Relaxed structures from a DFT study of interstitial O near the interface of SiO2 on the polar faces of 4H-SiC

They can include metastable forms and reference structures, such as a clean host or a free molecule. Learned potentials proposed many of the starting structures, and made any amorphous part.

A periodic cell (C91H8O64Si120, charge -1, net moment 1 μB), relaxed in r2SCAN:
283
Lattice="11.0972 0 0 -0.4268 11.089 0 -0.8096 0.6209 25.9901" pbc="T T T"
C 4.049 4.639 0.509
C 4.919 1.64 0.648
C 3.155 7.626 0.621
C 10.839 0.114 0.749
C 7.95 1.042 0.734
C 0.959 5.303 0.723
C 6.143 6.866 0.698
C 8.263 9.028 0.701
C 1.875 2.385 0.754
C 10.005 3.048 0.779
C 7.021 3.891 0.773
C 9.173 6.069 0.804
C 0.17 8.291 0.799
C 5.291 9.819 0.779
C 2.308 10.562 0.755
Si 3.614 2.903 1.232
Si 2.74 5.856 1.167
Si 6.584 2.177 1.343
Si 5.725 5.133 1.29
Si 7.841 7.322 1.345
Si 4.862 8.087 1.325
Si 1.883 8.82 1.337
Si 7.021 10.322 1.264
Si 1.446 0.662 1.369
Si 0.594 3.58 1.377
Si 8.729 4.318 1.377
Si -0.238 6.587 1.429
Si 9.971 9.503 1.367
Si 4.021 11.046 1.357
Si 9.624 1.365 1.487
C 2.737 5.846 3.124
C 6.582 2.153 3.232
C 3.606 2.901 3.161
C 5.716 5.114 3.192
C 7.863 7.32 3.23
C 4.864 8.074 3.212
C 1.892 8.808 3.228
C 7.021 10.314 3.188
C 4.022 11.039 3.238
C 1.455 0.67 3.253
C 9.59 1.389 3.325
C 0.606 3.611 3.258
C 8.724 4.358 3.254
C -0.234 6.574 3.284
C 9.987 9.524 3.253
Si 5.296 3.389 3.839
Si 2.327 4.128 3.819
Si 7.426 5.596 3.85
Si 4.435 6.343 3.82
Si 1.483 7.075 3.849
Si 6.578 8.573 3.832
Si 6.158 0.431 3.857
Si 3.171 1.181 3.853
Si 0.197 1.897 3.916
Si 8.287 2.635 3.884
Si 10.432 4.846 3.886
Si 9.569 7.807 3.883
Si 3.593 9.309 3.862
Si 0.605 10.029 3.876
Si 8.713 10.753 3.894
C 5.299 3.383 5.741
C 2.329 4.129 5.732
C 7.428 5.598 5.742
C 4.439 6.346 5.726
C 1.478 7.077 5.746
C 6.575 8.567 5.733
C 6.156 0.419 5.751
C 3.17 1.175 5.756
C 0.187 1.9 5.791
C 8.283 2.635 5.766
C 10.429 4.853 5.766
C 9.57 7.81 5.767
C 3.593 9.306 5.757
C 0.607 10.032 5.771
C 8.71 10.757 5.776
Si 1.467 0.671 6.404
Si 9.565 1.398 6.386
Si 6.572 2.14 6.377
Si 3.598 2.896 6.386
Si 0.625 3.632 6.382
Si 8.714 4.364 6.373
Si 5.715 5.114 6.361
Si 2.747 5.848 6.384
Si -0.231 6.582 6.373
Si 7.85 7.33 6.363
Si 4.87 8.07 6.372
Si 1.893 8.801 6.391
Si 9.996 9.534 6.4
Si 7.001 10.28 6.396
Si 4.022 11.029 6.39
C 8.716 4.363 8.248
C 5.711 5.117 8.243
C -0.228 6.587 8.249
C 7.847 7.337 8.238
C 1.464 0.674 8.293
C 9.562 1.396 8.257
C 6.566 2.131 8.258
C 3.597 2.89 8.284
C 0.629 3.634 8.259
C 2.742 5.847 8.281
C 4.87 8.069 8.267
C 1.891 8.802 8.281
C 9.996 9.539 8.284
C 6.999 10.284 8.286
C 4.019 11.025 8.286
Si 6.977 3.864 8.84
Si 9.146 6.121 8.835
Si 7.859 0.923 8.919
Si 4.866 1.656 8.943
Si 1.893 2.406 8.93
Si 10.024 3.112 8.856
Si 4.017 4.614 8.922
Si 1.035 5.352 8.919
Si 6.149 6.837 8.896
Si 3.172 7.571 8.925
Si 0.183 8.305 8.911
Si 8.281 9.05 8.911
Si 5.293 9.789 8.927
Si 2.316 10.527 8.923
Si -0.679 11.27 8.914
C 10.035 3.102 10.715
C 6.967 3.855 10.687
C 9.144 6.128 10.681
C 7.862 0.928 10.825
C 1.887 2.415 10.832
C 4.018 4.615 10.825
C 1.031 5.35 10.828
C 6.149 6.838 10.791
C 3.175 7.574 10.83
C 0.177 8.3 10.801
C 8.28 9.05 10.804
C 5.292 9.789 10.828
C 2.311 10.528 10.811
C -0.685 11.279 10.802
C 4.861 1.654 10.867
Si 8.715 4.362 11.11
Si 1.454 0.68 11.421
Si 5.753 5.098 11.396
Si -0.279 6.567 11.422
Si 7.864 7.305 11.409
Si 1.88 8.804 11.44
Si 9.998 9.548 11.412
Si 7.003 10.285 11.45
Si 9.571 1.432 11.462
Si 6.588 2.169 11.454
Si 3.58 2.906 11.506
Si 0.585 3.629 11.474
Si 2.744 5.848 11.468
Si 4.883 8.068 11.479
Si 4.006 11.002 11.494
C 8.721 4.346 12.83
C 1.459 0.682 13.274
C 5.793 5.084 13.269
C -0.311 6.54 13.325
C 7.88 7.275 13.305
C 1.859 8.801 13.315
C 10 9.565 13.277
C 7.002 10.286 13.33
C 9.568 1.459 13.43
C 6.598 2.181 13.373
C 0.547 3.634 13.427
C 2.761 5.863 13.368
C 4.899 8.063 13.419
C 4.004 10.982 13.416
C 3.56 2.924 13.456
Si 7.613 5.434 13.815
Si 8.331 2.881 13.884
Si 10.165 4.793 13.882
Si 4.532 6.304 13.929
Si 1.399 7.075 13.922
Si 9.572 7.827 13.886
Si 0.599 10.054 13.909
Si 8.71 10.787 13.936
Si 6.157 0.438 13.977
Si 3.148 1.153 13.97
Si 0.21 1.881 14.009
Si 5.322 3.413 13.957
Si 6.645 8.536 13.987
Si 2.231 4.201 14.07
Si 3.536 9.216 14.069
C 8.672 4.374 15.154
H 1.25 7.14 15.369
O 4.763 6.168 15.549
O 9.51 7.989 15.509
O 6.076 0.478 15.587
O 2.954 1.038 15.598
O 5.455 3.615 15.58
O 6.966 8.594 15.614
O 0.663 10.231 15.553
O 8.708 10.549 15.558
O 0.431 1.675 15.661
O 2.012 4.481 15.688
O 3.304 8.935 15.686
Si 1.53 0.565 16.243
H 8.655 4.419 16.238
Si 8.461 9.05 16.173
Si 5.18 4.917 16.511
Si 2.397 5.128 17.146
O 2.397 6.751 17.133
Si 6.232 0.758 17.165
H 10.416 1.65 17.169
Si 3.047 8.243 17.164
O 7.496 1.714 17.4
O 3.901 4.609 17.439
O 6.36 5.266 17.528
O 4.908 1.516 17.732
O 9.697 5.484 17.663
O 8.717 9.089 17.728
O 1.683 0.454 17.839
O 4.508 8.146 17.831
O 5.985 10.389 17.849
O 10.03 1.275 17.97
O 2.08 9.137 18.116
O 1.546 4.521 18.373
Si 8.687 2.014 18.479
O 8.893 3.563 18.713
Si 5.551 9.055 18.659
Si 1.499 10.388 18.983
O 6.787 8.109 19.054
Si 8.404 8.28 19.105
Si 4.688 2.277 19.155
Si 6.159 5.048 19.164
Si 9.101 5.238 19.19
O 9.264 6.976 19.288
O 3.136 2.657 19.371
O 5.682 3.505 19.379
Si 1.956 3.69 19.716
H 5.115 5.921 19.704
O 0.1 10.134 19.742
O 8.249 1.229 19.845
O 7.563 5.311 19.849
O 4.838 9.544 20.013
O 2.559 10.766 20.173
O 5.11 1.18 20.265
O 0.658 2.904 20.297
O 8.76 9.275 20.33
O 10.129 4.968 20.455
Si 4.117 10.817 20.665
O 2.464 4.704 20.912
Si -1.005 9.949 20.916
Si -0.458 3.675 21.228
Si 8.743 1.278 21.37
O 9.533 11.303 21.619
O 9.429 2.714 21.687
O 1.081 6.765 21.768
O -0.311 9.037 22.067
Si 1.647 5.299 22.182
O 4.567 10.737 22.226
O 7.42 1.013 22.31
O 0.418 4.268 22.507
Si 0.162 7.668 22.736
Si 5.663 11.577 23.087
O 9.954 6.796 23.193
O 2.516 5.57 23.536
O 5.236 1.602 23.867
O 8.81 4.472 24.117
O 1.088 7.966 24.054
O 4.063 3.712 24.222
O 9.754 2.03 24.295
O 5.078 5.986 24.325
O 3.912 8.169 24.268
O 6.659 8.251 24.281
O 2.399 10.123 24.34
O 8.706 10.36 24.342
O 6.156 10.668 24.324
O -0.002 11.229 24.339
O 2.617 1.583 24.368
Si 9.585 5.884 24.46
Si 3.66 5.193 24.608
Si 4.063 2.218 24.752
Si 5.304 7.515 24.817
Si 2.415 8.561 24.755
Si 7.305 9.672 24.835
Si 1.497 11.319 24.901
Si 9.624 11.623 24.866
Si 8.794 3.122 25.035
O 7.446 2.138 25.329
O -0.102 5.665 25.285
O 8.554 6.785 25.349
H 0.986 3.02 25.649
H 6.24 4.5 25.668
H -0.655 8.864 25.694
H 4.449 10.452 25.676

A periodic cell (C91H8O64Si120), relaxed in r2SCAN:
283
Lattice="11.0972 0 0 -0.4268 11.089 0 -0.8096 0.6209 25.9901" pbc="T T T"
C 4.067 4.62 0.514
C 3.167 7.609 0.62
C 7.957 1.026 0.745
C 4.933 1.619 0.652
C 0.968 5.287 0.726
C 6.158 6.853 0.703
C 8.275 9.016 0.705
C 10.85 0.101 0.77
C 1.885 2.372 0.757
C 10.006 3.043 0.796
C 7.032 3.878 0.784
C 9.179 6.055 0.823
C 0.18 8.277 0.798
C 5.299 9.803 0.783
C 2.317 10.547 0.752
Si 3.626 2.885 1.236
Si 2.752 5.839 1.167
Si 5.74 5.12 1.301
Si 4.873 8.073 1.33
Si 1.894 8.806 1.336
Si 7.029 10.309 1.272
Si 1.46 0.651 1.377
Si 6.594 2.163 1.354
Si 0.603 3.567 1.384
Si 8.734 4.308 1.401
Si -0.227 6.574 1.434
Si 7.851 7.312 1.357
Si 9.982 9.488 1.378
Si 4.031 11.03 1.363
Si 9.63 1.353 1.502
C 2.748 5.835 3.123
C 6.592 2.145 3.239
C 3.618 2.891 3.163
C 5.727 5.106 3.199
C 7.873 7.313 3.237
C 4.875 8.064 3.215
C 1.903 8.798 3.226
C 7.031 10.304 3.192
C 4.032 11.028 3.241
C 1.468 0.662 3.258
C 9.6 1.381 3.334
C 0.617 3.602 3.262
C 8.733 4.35 3.27
C -0.223 6.565 3.287
C 9.998 9.513 3.259
Si 5.307 3.381 3.844
Si 2.339 4.12 3.821
Si 4.445 6.335 3.823
Si 1.495 7.066 3.849
Si 6.588 8.565 3.837
Si 6.168 0.423 3.861
Si 3.183 1.173 3.856
Si 0.209 1.889 3.92
Si 8.296 2.627 3.894
Si 10.444 4.838 3.893
Si 7.436 5.59 3.859
Si 9.58 7.798 3.889
Si 3.603 9.3 3.863
Si 0.618 10.02 3.878
Si 8.724 10.744 3.899
C 5.31 3.381 5.744
C 2.341 4.125 5.733
C 7.439 5.595 5.749
C 4.45 6.342 5.728
C 1.491 7.072 5.746
C 6.587 8.564 5.736
C 6.167 0.416 5.753
C 3.182 1.172 5.758
C 0.2 1.897 5.794
C 8.295 2.631 5.772
C 10.441 4.849 5.771
C 9.583 7.806 5.771
C 3.605 9.302 5.758
C 0.62 10.028 5.772
C 8.722 10.753 5.779
Si 1.48 0.669 6.403
Si 9.578 1.396 6.387
Si 6.583 2.138 6.378
Si 3.61 2.893 6.387
Si 0.638 3.629 6.383
Si 8.726 4.362 6.375
Si 5.726 5.112 6.363
Si 2.759 5.844 6.384
Si -0.218 6.578 6.374
Si 7.862 7.327 6.365
Si 4.881 8.066 6.371
Si 1.905 8.798 6.39
Si 10.009 9.531 6.399
Si 7.013 10.277 6.395
Si 4.034 11.026 6.389
C 5.724 5.119 8.247
C 7.86 7.338 8.24
C 1.478 0.677 8.291
C 9.576 1.4 8.258
C 6.578 2.134 8.26
C 3.611 2.892 8.286
C 0.643 3.636 8.261
C 8.729 4.366 8.252
C 2.755 5.848 8.283
C -0.215 6.588 8.251
C 4.883 8.069 8.266
C 1.904 8.802 8.28
C 10.01 9.541 8.283
C 7.012 10.286 8.285
C 4.031 11.027 8.285
Si 6.99 3.866 8.841
Si 9.16 6.123 8.834
Si 7.872 0.926 8.912
Si 4.88 1.658 8.939
Si 1.907 2.409 8.927
Si 10.037 3.117 8.853
Si 4.031 4.616 8.922
Si 1.049 5.355 8.919
Si 6.162 6.839 8.894
Si 3.186 7.572 8.921
Si 0.196 8.307 8.906
Si 8.295 9.052 8.904
Si 5.305 9.79 8.92
Si 2.328 10.529 8.917
Si -0.665 11.274 8.908
C 10.049 3.115 10.713
C 6.983 3.862 10.692
C 9.159 6.135 10.684
C 7.877 0.937 10.818
C 1.903 2.422 10.833
C 4.034 4.622 10.829
C 1.046 5.358 10.833
C 6.165 6.843 10.792
C 3.189 7.578 10.828
C 0.191 8.307 10.798
C 8.294 9.057 10.798
C 5.304 9.794 10.821
C 2.322 10.534 10.805
C -0.67 11.288 10.797
C 4.877 1.66 10.867
Si 8.729 4.371 11.113
Si 1.468 0.688 11.413
Si 9.587 1.446 11.444
Si 6.604 2.176 11.449
Si 5.769 5.105 11.397
Si -0.265 6.578 11.418
Si 7.88 7.314 11.403
Si 1.893 8.81 11.429
Si 10.012 9.557 11.398
Si 7.016 10.293 11.428
Si 3.597 2.912 11.501
Si 0.601 3.637 11.468
Si 2.76 5.855 11.467
Si 4.898 8.072 11.469
Si 4.017 11.007 11.479
C 8.736 4.363 12.838
C 1.474 0.693 13.27
C 5.812 5.095 13.277
C -0.298 6.56 13.329
C 7.896 7.293 13.307
C 1.873 8.81 13.306
C 10.013 9.584 13.265
C 7.016 10.3 13.307
C 9.586 1.485 13.408
C 6.617 2.191 13.379
C 0.564 3.645 13.427
C 2.778 5.872 13.376
C 4.915 8.07 13.411
C 4.014 10.989 13.399
C 3.579 2.932 13.458
Si 7.631 5.455 13.817
Si 6.165 0.441 13.948
Si 8.352 2.897 13.884
Si 10.189 4.811 13.874
Si 4.551 6.313 13.933
Si 1.416 7.088 13.916
Si 9.585 7.853 13.882
Si 0.614 10.063 13.894
Si 8.724 10.821 13.889
Si 3.164 1.16 13.96
Si 0.224 1.891 14
Si 5.341 3.422 13.957
Si 6.654 8.556 13.963
Si 3.552 9.224 14.047
Si 2.25 4.205 14.061
C 8.711 4.413 15.165
H 1.261 7.159 15.364
O 9.515 8.062 15.51
O 0.676 10.227 15.542
O 8.716 10.635 15.522
O 6.051 0.433 15.562
O 2.969 1.041 15.594
O 5.488 3.621 15.589
O 4.788 6.172 15.562
O 6.97 8.65 15.595
O 0.432 1.668 15.662
O 2.027 4.463 15.689
O 3.33 8.926 15.667
Si 8.457 9.145 16.116
Si 1.545 0.561 16.224
H 8.688 4.447 16.251
Si 5.195 4.916 16.516
Si 6.213 0.728 17.122
H 10.416 1.551 17.117
Si 2.414 5.114 17.134
O 2.402 6.733 17.121
Si 3.066 8.219 17.124
O 7.523 1.641 17.321
O 3.915 4.603 17.451
O 6.346 5.249 17.588
O 4.944 1.55 17.705
O 8.636 9.254 17.696
O 1.681 0.435 17.824
O 4.522 8.101 17.811
O 5.937 10.384 17.857
O 10.067 1.286 17.981
O 8.826 6.693 18.027
O 2.111 9.117 18.078
Si 8.669 1.929 18.416
O 1.549 4.52 18.369
O 8.807 3.535 18.573
Si 5.52 9.04 18.649
Si 8.372 8.093 18.787
O 9.822 6.002 18.855
Si 1.499 10.348 18.938
Si 4.692 2.243 19.148
O 6.784 8.12 19.051
Si 6.068 5.045 19.201
O 3.134 2.607 19.304
O 5.659 3.492 19.442
Si 8.939 4.796 19.561
O 0.085 10.026 19.645
Si 1.975 3.645 19.68
H 5.047 5.939 19.735
O 8.203 1.273 19.817
O 7.47 5.316 19.973
O 4.804 9.494 20.01
O 9.216 8.338 20.116
O 5.091 1.121 20.236
O 0.665 2.849 20.214
O 2.522 10.729 20.158
Si 4.076 10.77 20.659
Si -0.966 9.509 20.753
O 9.781 4.472 20.881
O 2.501 4.579 20.921
Si 8.708 0.927 21.305
O 9.107 10.63 21.295
Si -0.362 3.282 21.401
O 9.784 2.047 21.78
O 1.002 6.504 21.78
O -0.158 8.887 22.003
O 7.379 0.86 22.247
Si 1.688 5.104 22.225
O 4.505 10.684 22.22
O 0.555 3.961 22.577
Si 0.212 7.521 22.753
Si 5.624 11.495 23.082
O 9.943 6.758 23.21
O 2.548 5.47 23.543
O 5.241 1.559 23.841
O 1.17 7.845 24.023
O 8.806 4.44 24.107
O 4.144 3.682 24.244
O 5.094 5.977 24.322
O 3.946 8.173 24.27
O 6.69 8.229 24.283
O 2.356 10.081 24.321
O 8.697 10.387 24.338
O 6.134 10.616 24.326
O -0.006 11.241 24.33
O 2.642 1.557 24.362
O 9.772 2.043 24.354
Si 9.566 5.853 24.484
Si 3.703 5.153 24.632
Si 4.09 2.183 24.759
Si 5.329 7.503 24.825
Si 2.44 8.529 24.756
Si 7.316 9.658 24.844
Si 1.498 11.302 24.898
Si 9.631 11.628 24.898
Si 8.784 3.115 25.066
O 7.439 2.126 25.336
O -0.11 5.644 25.288
O 8.532 6.746 25.364
H 0.994 3.006 25.652
H 6.258 4.489 25.68
H -0.652 8.852 25.692
H 4.456 10.435 25.681

A periodic cell (C91H8O64Si120), relaxed in r2SCAN:
283
Lattice="11.0972 0 0 -0.4268 11.089 0 -0.8096 0.6209 25.9901" pbc="T T T"
C 4.064 4.627 0.505
C 4.934 1.623 0.646
C 3.166 7.615 0.618
C 7.957 1.031 0.747
C 0.966 5.292 0.725
C 6.157 6.859 0.699
C 8.276 9.023 0.701
C 10.85 0.105 0.774
C 1.883 2.376 0.757
C 10.003 3.049 0.808
C 7.032 3.883 0.783
C 9.179 6.064 0.82
C 0.18 8.283 0.798
C 5.3 9.808 0.781
C 2.317 10.554 0.752
Si 3.626 2.89 1.23
Si 2.751 5.844 1.164
Si 5.738 5.125 1.296
Si 4.873 8.078 1.327
Si 1.894 8.811 1.335
Si 7.03 10.314 1.271
Si 1.459 0.655 1.378
Si 6.594 2.168 1.353
Si 0.602 3.572 1.386
Si 8.732 4.316 1.401
Si -0.227 6.58 1.434
Si 7.851 7.318 1.353
Si 9.982 9.493 1.378
Si 4.032 11.035 1.359
Si 9.63 1.356 1.505
C 2.748 5.838 3.121
C 6.591 2.148 3.238
C 3.619 2.893 3.159
C 5.726 5.109 3.195
C 7.872 7.317 3.235
C 4.874 8.067 3.213
C 1.903 8.801 3.226
C 7.031 10.307 3.191
C 4.032 11.031 3.239
C 1.468 0.664 3.258
C 9.599 1.383 3.337
C 0.617 3.604 3.263
C 8.731 4.355 3.27
C -0.223 6.568 3.287
C 9.998 9.516 3.259
Si 5.307 3.384 3.842
Si 2.339 4.121 3.818
Si 4.445 6.337 3.821
Si 1.495 7.068 3.847
Si 6.587 8.567 3.835
Si 6.168 0.425 3.859
Si 3.183 1.175 3.854
Si 0.209 1.891 3.921
Si 8.295 2.63 3.893
Si 10.443 4.841 3.892
Si 7.434 5.593 3.857
Si 9.579 7.8 3.888
Si 3.603 9.303 3.861
Si 0.617 10.022 3.877
Si 8.723 10.745 3.899
C 5.31 3.38 5.742
C 2.341 4.124 5.731
C 7.438 5.595 5.747
C 4.45 6.342 5.726
C 1.491 7.072 5.744
C 6.586 8.564 5.735
C 6.167 0.416 5.752
C 3.182 1.172 5.757
C 0.199 1.895 5.794
C 8.294 2.631 5.771
C 10.441 4.848 5.77
C 9.582 7.805 5.77
C 3.605 9.302 5.756
C 0.62 10.028 5.772
C 8.721 10.752 5.779
Si 1.48 0.667 6.402
Si 9.577 1.394 6.386
Si 6.582 2.137 6.377
Si 3.61 2.892 6.385
Si 0.638 3.628 6.38
Si 8.725 4.361 6.373
Si 5.726 5.111 6.36
Si 2.76 5.843 6.381
Si -0.218 6.578 6.371
Si 7.862 7.327 6.363
Si 4.881 8.066 6.37
Si 1.905 8.797 6.388
Si 10.009 9.53 6.399
Si 7.012 10.276 6.395
Si 4.034 11.025 6.388
C 8.728 4.362 8.249
C 5.723 5.115 8.244
C -0.215 6.585 8.247
C 7.86 7.336 8.238
C 1.478 0.672 8.291
C 9.575 1.395 8.257
C 6.578 2.13 8.259
C 3.611 2.888 8.284
C 0.642 3.631 8.258
C 2.756 5.844 8.279
C 4.884 8.066 8.265
C 1.905 8.8 8.279
C 10.01 9.538 8.282
C 7.012 10.282 8.286
C 4.032 11.023 8.285
Si 6.99 3.862 8.838
Si 9.16 6.119 8.83
Si 7.872 0.922 8.914
Si 4.88 1.655 8.939
Si 1.907 2.404 8.925
Si 10.037 3.111 8.851
Si 4.031 4.612 8.918
Si 1.05 5.35 8.913
Si 6.162 6.835 8.89
Si 3.186 7.569 8.917
Si 0.196 8.304 8.903
Si 8.294 9.049 8.904
Si 5.306 9.787 8.921
Si 2.33 10.526 8.918
Si -0.666 11.27 8.908
C 10.048 3.104 10.711
C 6.982 3.855 10.688
C 9.159 6.127 10.679
C 7.876 0.929 10.822
C 1.904 2.415 10.831
C 4.034 4.615 10.825
C 1.047 5.349 10.823
C 6.163 6.836 10.787
C 3.189 7.573 10.824
C 0.192 8.301 10.794
C 8.293 9.051 10.799
C 5.306 9.789 10.826
C 2.325 10.529 10.807
C -0.67 11.281 10.799
C 4.877 1.655 10.868
Si 8.729 4.362 11.106
Si 1.47 0.681 11.414
Si 9.585 1.435 11.45
Si 6.604 2.17 11.449
Si 5.768 5.098 11.393
Si -0.261 6.569 11.406
Si 7.879 7.306 11.395
Si 1.894 8.805 11.425
Si 10.012 9.549 11.398
Si 7.017 10.287 11.438
Si 3.596 2.906 11.501
Si 0.6 3.628 11.46
Si 2.759 5.849 11.458
Si 4.898 8.066 11.466
Si 4.02 11.004 11.485
C 8.735 4.35 12.83
C 1.474 0.684 13.272
C 5.811 5.087 13.273
C -0.291 6.544 13.311
C 7.896 7.28 13.294
C 1.876 8.803 13.301
C 10.014 9.569 13.267
C 7.017 10.29 13.324
C 9.583 1.467 13.423
C 6.618 2.184 13.379
C 0.56 3.633 13.415
C 2.776 5.865 13.363
C 4.915 8.061 13.409
C 4.02 10.987 13.412
C 3.577 2.926 13.462
Si 7.631 5.446 13.807
Si 8.352 2.888 13.883
Si 10.19 4.801 13.861
Si 4.546 6.303 13.924
Si 1.417 7.08 13.907
Si 9.59 7.829 13.859
Si 0.615 10.052 13.892
Si 8.726 10.797 13.915
Si 6.172 0.439 13.969
Si 3.161 1.153 13.969
Si 0.223 1.88 13.999
Si 5.342 3.415 13.956
Si 2.241 4.201 14.047
Si 6.657 8.539 13.965
Si 3.555 9.221 14.041
C 8.711 4.411 15.154
H 1.262 7.154 15.355
O 9.529 7.989 15.489
O 0.671 10.215 15.54
O 8.73 10.571 15.549
O 6.093 0.465 15.588
O 2.957 1.034 15.602
O 5.499 3.612 15.589
O 4.768 6.157 15.554
O 6.981 8.602 15.598
O 0.426 1.661 15.661
O 1.981 4.485 15.664
O 3.332 8.939 15.659
Si 8.479 9.066 16.118
Si 1.532 0.549 16.229
H 8.69 4.447 16.238
Si 5.163 4.9 16.509
H 10.4 1.69 17.112
Si 2.389 5.128 17.105
O 2.441 6.744 17.11
Si 3.092 8.236 17.118
Si 6.233 0.761 17.157
O 7.471 1.765 17.388
O 3.867 4.553 17.41
O 6.26 5.264 17.626
O 4.898 1.489 17.732
O 8.73 9.066 17.689
O 4.559 8.158 17.782
O 1.227 11.501 17.829
O 6.052 10.413 17.872
O 10.038 1.478 17.985
O 2.116 9.106 18.074
O 1.495 4.57 18.334
O 8.829 6.471 18.302
Si 8.654 2.152 18.421
O 8.794 3.775 18.437
Si 5.575 9.066 18.639
Si 8.393 7.952 18.805
Si 1.484 10.321 18.94
Si 4.576 2.224 19.144
O 6.803 8.106 19.056
Si 5.889 5.05 19.228
O 3.009 2.591 19.264
Si 8.699 5.158 19.252
O 5.501 3.497 19.437
Si 1.897 3.687 19.646
O 0.067 9.992 19.633
H 4.845 5.947 19.715
O 8.251 1.564 19.873
O 7.278 5.297 20.015
O 4.829 9.535 19.979
O 9.241 8.256 20.129
O 0.554 2.951 20.182
O 2.499 10.682 20.173
O 4.992 1.15 20.273
O 9.928 5.329 20.346
Si 10.089 9.488 20.728
Si 4.056 10.762 20.666
O 2.467 4.605 20.879
O 8.992 10.601 21.131
O 9.42 4.189 21.153
Si 8.716 0.957 21.288
Si -0.38 3.22 21.475
O 1.029 6.57 21.782
O 9.919 1.888 21.882
O -0.215 8.932 22.026
O 7.379 0.871 22.222
Si 1.686 5.149 22.198
O 4.518 10.662 22.217
O 0.554 4.006 22.561
Si 0.197 7.558 22.751
Si 5.628 11.501 23.067
O 9.95 6.756 23.203
O 2.562 5.482 23.516
O 5.233 1.562 23.817
O 1.151 7.877 24.029
O 8.791 4.457 24.13
O 4.147 3.69 24.239
O 5.098 5.987 24.318
O 3.938 8.176 24.267
O 6.684 8.245 24.279
O 2.363 10.096 24.322
O 8.698 10.406 24.331
O 6.143 10.638 24.321
O -0.006 11.256 24.332
O 2.639 1.57 24.361
O 9.781 2.07 24.385
Si 9.566 5.865 24.483
Si 3.704 5.163 24.619
Si 4.093 2.189 24.75
Si 5.327 7.513 24.821
Si 2.436 8.542 24.755
Si 7.317 9.672 24.839
Si 1.498 11.314 24.899
Si 9.632 11.643 24.902
Si 8.775 3.131 25.083
O 7.433 2.137 25.339
O -0.11 5.649 25.288
O 8.543 6.772 25.363
H 0.989 3.01 25.652
H 6.258 4.494 25.678
H -0.653 8.857 25.693
H 4.458 10.44 25.678
